N_O in a-Ga2O3, O site, pre-defect bonds to Ga of 1.86/1.86/1.91 Å, EF = EC, vs. ½N2 and ½O2
functional: HISS
remark: a learned potential made the glass; not checked against measurements, and a related check on crystals missed; one site in one model; includes a lasting rearrangement of the glass
ΔEf (charge +1): 6.24 eV

low-density amorphous InGaZnO4 (5.24 g/cm³), Ga atom (neighbours O at 1.82, 1.83, 1.87 and 1.97 Å; nearest metal Ga at 2.98 Å; 4.3 Å from the defect) at an O vacancy (charge +1; the missing O was bonded to 1 In and 3 Zn; nearest metals In at 1.9 Å, Zn at 2.3 Å, Zn at 2.3 Å, Zn at 2.5 Å and Ga at 3.8 Å)
functional: LAK on r2SCAN geometries
remark: a learned potential made the glass; this form is never the stable one in HSE06
s-orbital spin population in the atom's PAW sphere: 0.002 electrons
spin-up minus spin-down p occupancy of the atom's PAW sphere: 0.001 electrons
d-orbital spin population in the atom's PAW sphere: 0.001 electrons

amorphous mixed oxide of indium, gallium and zinc in the atomic proportions 2:3:1, Ga atom (bonded to 5 O at 1.86 to 2.12 Å), quenched structure 1, no defects
functional: DFT-r2SCAN
remark: such values missed their lab check; a learned potential made the glass
nuclear quadrupole coupling constant C_Q of ⁷¹Ga: 9.6 MHz
EFG asymmetry parameter η: 0.41

gas-phase dissociative ionization e⁻ + GeCl2(py) → GeCl2 + pyridine⁺ + 2 e⁻, py: pyridine
functional: ωB97M-V//ωB97X-D3(BJ)
remark: not checked against measurements
0 K thermochemical limit for the reaction: 10.09 eV

clean Si(001)-(2×1) surface, εxx = εyy = +3.0%, reaction C (adatom) + Si (top layer) → C (top layer) + Si (adatom) (an adatom's exchange into the top layer), 2.51 nm² supercell
functional: HSE06-D3(BJ)//r2SCAN+rVV10
remark: not checked against measurements; a bare dimer is flat rather than buckled in some state; on this stretched face a flat dimer may be lower
energy of the products relative to the reactants: -0.35 eV
E_rxn to the product, at the best site located: -0.39 eV

LaF3(0001), top La atom (originally bonded to 9 F) carrying 1 hfac (the surface has 1 F fewer), 1.33 nm² supercell
functional: r2SCAN+rVV10
La Bader charge: 2.39 e
Σq_Bader over the ligands: -0.80 e
outward movement of the La atom: 0.05 angstrom
shortest surface bond of the La atom: 2.41 angstrom
number of bonds anchoring the lanthanum atom to the surface that remain: 8

hydroxylated α-quartz SiO2(0001) (9.7 geminal silanols/nm²) after adsorption of 4.2 HCl/nm², 1.44 nm² supercell
functional: r2SCAN+rVV10
shift of the vacuum level from the unmodified surface, relative to the potential deep in the slab: 0.78 eV

H-passivated Si(100)-2×1 with each dimer atom bonded to one H, reaction Si(nPr)(OMe)3 → Si(nPr)(OMe)2* + OMe* (opening one of the surface's Si-Si bonds; Si(nPr)(OMe)3 = trimethoxy(propyl)silane), 10 Pa gas pressure, 1.18 nm² cell
functional: transition-state theory on r2SCAN+rVV10
remark: this method missed its lab check on sticking probabilities; with estimated vibrations
log10 of the pre-exponential factor for the reaction from the adsorbed state in s⁻¹ at 250 °C: 9.6
base-10 logarithm of the unimolecular rate constant from the adsorbed state in s⁻¹ at 250 °C: -6.9

CH3CNCH3_ad → CH3NCCH2_ad + H_ad on RhSi(011) (MnP-type, Si-terminated, axes b < a < c)
functional: rev-vdW-DF2
carbon-hydrogen distance in the activated complex (bond being broken): 1.62 angstrom
magnitude of the TS imaginary frequency with the slab atoms held fixed: 1164 cm-1
net Bader charge on the adsorbate in the activated complex: -0.95 e
zero-point energy contribution to the forward activation barrier: -0.16 eV

otherwise H-covered Ge(110), band of the wag of PH2 bonded to Ge (one mode per cell) at the reacting site after the step PH3(g) → PH2* + H* (at two bonded surface atoms (bare Ge and bare Ge)), 1.4 nm² cell
functional: r2SCAN+rVV10
remark: the product may have lower forms
ν̃_harm: 624 cm-1
harmonic wavenumber after deuteration (H → D): 462 cm-1

N2 adsorbate on CoSi2(111), Si-terminated
functional: rev-vdW-DF2
remark: this method missed its lab check on binding energies
Gibbs adsorption energy within the harmonic approximation at 200 °C and 10 Pa: 0.77 eV
Gibbs adsorption energy within the harmonic approximation at 300 °C and 10 Pa: 0.93 eV
Gibbs adsorption energy within the harmonic approximation at 400 °C and 10 Pa: 1.10 eV

pre-reaction complex of the gas-phase protolysis Nb(CH3)3Cl2 + HCl → Nb(CH3)2Cl3 + CH4, spin singlet
functional: PBE0-D3(BJ)//ωB97X-D3(BJ)
remark: not checked against measurements
enthalpy relative to the separated reactants at 298 K: -13.1 kJ mol⁻¹